At the GGA-PBEsol level, GeSc2Te4 in Cccm (remark: doubtful: it includes the strain energy of another functional's geometry) shows a relative energy vs. I-4m2 ordering of 13.14 meV atom⁻¹.